Within HSE06, interstitial H near the interface of monoclinic ZrO2(001) on amorphous SiO2 (0.4 Å into the amorphous SiO2 from interface 1, bonded to 1 O at charge +1, bonded to 2 Zr at charge -1) (remark: one site in one model; a metastable level; the H stays a proton, with its electrons on the stack's own atoms; its depth differs with its charge; this method missed its lab check; includes rebonding) is found to have a vertical level above the valence band of monoclinic ZrO2, charge -1 to 0 of 0.68 eV, a Franck-Condon shift in the final state of the -1 → 0 charge transition of 2.80 eV and a total mass-weighted displacement, 0/-1 of 5.0 amu^½ Å.